Calculated properties

wurtzite GaN, oxygen–manganese complex (O(N)–Mn(Ga)), charge +1, spin 2, about Cs symmetry, nucleus: Ga with 4 N at 1.94 to 1.98 Å, 3.24 Å from the atom with the most spin
functional: r2SCAN on HSE06 geometries
remark: the isotropic part lacks core polarization; in a test radical the isotropic part was over 25% off the all-electron value
A_iso(⁶⁹Ga): 18.7 MHz
dipolar hyperfine coupling T(⁶⁹Ga) (A∥ = A_iso + 2T): 1.01 MHz